First-principles data

bare cubic TaN(100), distorted, reaction aniline → NHPh* + H* (by N-H scission, with the H going to the surface's N), 1.54 nm² cell, gas at 10 Pa
functional: transition-state theory on rev-vdW-DF2//r2SCAN+rVV10
remark: this method missed its lab check on sticking probabilities; a structure isn't fully relaxed; its electronic state is in doubt; the ideal slab's distortion is peculiar to this cell; with estimated vibrations
log10 of the forward rate constant from the adsorbed state (s⁻¹) at 250 °C: 1.4

clean TiN(100), reaction [C4H7O]* + Mo(CO)6 → [C4H7O]Mo(CO)5* + CO at a full inhibitor layer of butanal (bound by butanal → C4H7O* + ½ H2; 5.6 per nm²), lateral cell area: 1.78 nm²
functional: r2SCAN+rVV10
remark: an unconfirmed saddle
q$_{B}$(reacting O, TS) from Bader charge analysis: -1.24 e
q$_{B}$(reacting Mo, TS) from Bader charge analysis: 1.45 e
q$_{B}$(reacting C, TS) from Bader charge analysis: 1.15 e

pristine Mo(110), reaction MoO2Cl2 → MoO2Cl* + Cl* at a full inhibitor layer of butyltrihydroxysilane (bound by Si(nBu)(OH)3 → SiC4H11O3* + ½ H2; 5.2 per nm²), lateral cell area: 1.54 nm²
functional: r2SCAN+rVV10
remark: not checked against measurements; includes a rearrangement of the surface; the inhibitors move aside, over an unknown barrier; the reference layer relaxed to a lower form
reaction energy before product desorption, relative to the separated reactants: 0.64 eV

bare W(110), reaction AlMe3 → AlMe2* + Me* (AlMe3 = trimethylaluminium) at a full inhibitor layer of butanethiol (bound by BuSH → C4H9S* + ½ H2; 6.1 per nm²), less one molecule per cell,, 1.48 nm² cell
functional: rev-vdW-DF2//r2SCAN+rVV10
remark: not checked against measurements; the inhibitors move aside, over an unknown barrier; the reference layer relaxed to a lower form
reaction energy before product desorption, relative to the separated reactants: -1.00 eV

amorphous HfO$_{2}$ with 6.7 OH/nm², reaction O-H* + Hf(MeCp)2Me2 → O-Hf(MeCp)Me2* + MeCpH (Hf(MeCp)2Me2 = dimethylbis(methylcyclopentadienyl)hafnium) at a full inhibitor layer of acetylacetone (enol) (bound by Hacac + OH* → C5H7O2* + H2O; 3.3 per nm²), lateral cell area: 1.19 nm²
functional: rev-vdW-DF2//r2SCAN+rVV10
remark: not checked against measurements; from a constrained structure, not a true saddle; one patch of a glass that a learned potential made
TS energy relative to separated reactants: 4.27 eV
activation energy from the adsorbed state: 4.91 eV
TS energy on the inhibited surface relative to that on the uninhibited surface, each at its best site: 4.14 eV

methylated amorphous SiO$_{2}$ as a model for SiOCH, with 2.8 Si–CH$_{3}$ nm⁻² and 1.4 OH nm⁻², reaction O-H* + Mn(EtCp)2 → O-Mn(EtCp)* + EtCpH (Mn(EtCp)2 = bis(ethylcyclopentadienyl)manganese), lateral cell area: 1.45 nm²
functional: r2SCAN+rVV10
remark: this method missed its lab check on barriers; includes a change of spin, on which the methods differ by about 1 eV; one patch of a glass that a learned potential made; the slab may have a lower form
activation energy from the adsorbed state: 0.57 eV

bare tetragonal W$_{2}$N(001), β-Mo$_{2}$N-type, reaction Ru(EtCp)2 → C14H17Ru* + H* (by C-H scission, on the surface's metal atoms; Ru(EtCp)2 = bis(ethylcyclopentadienyl)ruthenium) at a full inhibitor layer of (dimethylamino)trimethylsilane (bound by SiMe3(NMe2) → SiC5H14N* + ½ H2; 2.0 per nm²), 1.46 nm² slab cell, gas phase at 10 Pa
functional: transition-state theory on r2SCAN+rVV10
remark: not checked against measurements; its electronic state is in doubt; the slab has a lower form; the top may be a constrained point on the way into the layer; with estimated vibrations
k$_{B}$ T² d ln k/dT for the reaction from the adsorbed state at 250 °C: 1.18 eV
log10 of the frequency factor for reaction of the adsorbed molecule in s⁻¹ at 250 °C: 11.8
log10 of the forward rate constant from the adsorbed state (s⁻¹) at 250 °C: 0.4
log10(k_−1/s⁻¹) for the reverse step at 250 °C: 7.9
log10 of the probability of reaction per gas-surface collision at 250 °C: -8.7

amorphous MoO3 with 4.1 OH per nm² (a model of molybdenum's native oxide), reaction RuCp2 → C10H9Ru* + H* (by C-H scission, and then H2O leaves to the gas, taking the surface's OH with it; RuCp2 = bis(cyclopentadienyl)ruthenium), 1.46 nm² cell, gas at 10 Pa
functional: transition-state theory on r2SCAN+rVV10
remark: this method missed its lab check on sticking probabilities; a lower path may exist; a spin crossing wasn't calculated; a structure isn't fully relaxed; from a constrained structure, not a true saddle; its electronic state is in doubt; one patch of a glass that a learned potential made; the path was followed in a higher electronic state; with estimated vibrations
log10(k_−1/s⁻¹) for the reverse step at 250 °C: -1.7
log10 of the probability of reaction per gas-surface collision at 250 °C: -8.5

pristine Ru(0001), bis(ethylcyclopentadienyl)ruthenium adsorbed on a full inhibitor layer of phenol (bound by phenol → C6H5O* + ½ H2; 2.5 per nm²), less one molecule per cell,, lateral cell area: 1.57 nm²
functional: optB88-vdW//r2SCAN+rVV10
remark: not checked against measurements
molecular adsorption energy, E(surface + molecule) − E(surface) − E(molecule): -1.14 eV

β-Si3N4(0001) with 6.0 OH and 6.0 NH per nm², carrying the product of O-H* + Ru(PhEt)(Et-chd) → O-Ru(PhEt)(Et-chd·H)*, reaction Ru(PhEt)(Et-chd·H)* + H2 → Ru(Et-chd·H)(H2)* + PhEt (with further changes of bonds), lateral cell area: 1.50 nm²
functional: r2SCAN+rVV10
remark: not checked against measurements; a lower path may exist; from a constrained structure, not a true saddle; the ligand could probably leave far faster unaided; the slab has a lower form
activation energy from the adsorbed state: 1.00 eV
TS energy relative to separated reactants: 0.93 eV

dimerized Si(100)-(2×1) slab bearing one OH per dimer along one side of the row and one H per dimer along the other, reaction Si-H* + MoCl5 → Si-Cl* + MoHCl4 at a full inhibitor layer of (dimethylamino)trimethylsilane (bound by SiMe3(NMe2) + H* → SiC3H9* + C2H7N; 3.4 per nm²), less one molecule per cell,, lateral cell area: 1.18 nm²
functional: r2SCAN+rVV10
remark: not checked against measurements; an unconfirmed saddle
TS energy relative to separated reactants: 0.36 eV
TS energy on the inhibited surface relative to that on the uninhibited surface, each at its best site: 0.77 eV

pristine Cu(111), (2,4-dimethylpentadienyl)(ethylcyclopentadienyl)ruthenium adsorbed on a full inhibitor layer of 3-hexyne (bound by hexyne → C6H9* + ½ H2; 2.7 per nm²), less one molecule per cell,, lateral cell area: 1.48 nm²
functional: rev-vdW-DF2//r2SCAN+rVV10
remark: not checked against measurements
molecular adsorption energy, E(surface + molecule) − E(surface) − E(molecule): -0.82 eV